Computed values

1. a-In–Ga–Zn–O with cation ratio In:Ga:Zn = 5:1:3, 8 Ga atoms, defect-free, melt-quenched sample 3: LAK on r2SCAN geometries (remark: such values missed their lab check; a learned potential made the glass) mean size of the quadrupole coupling C_Q of ⁷¹Ga (over all) 14.4 MHz, mean size of the quadrupole coupling C_Q of ⁷¹Ga (over the 4 bonded to 4 O) 12.1 MHz, mean size of the quadrupole coupling C_Q of ⁷¹Ga (over the 4 bonded to 5 O) 16.6 MHz
2. ferroelectric LiNbO3 (space group R3c), interstitial Ni, in the growth that favours it most, with chemical potentials relative to the elements of 0 eV for Ni: r2SCAN with HSE06 band edges (remark: a lower state may be missing; not checked against measurements) formation energy with Fermi level at valence band top (charge +4) -9.29 eV, formation energy with Fermi level at valence band top (charge +3) -7.35 eV, formation energy with Fermi level at valence band top (charge +2) -5.41 eV, formation energy with Fermi level at valence band top (charge +1) -1.30 eV, formation energy with Fermi level at valence band top (charge 0) 2.80 eV, formation energy with Fermi level in mid gap -0.38 eV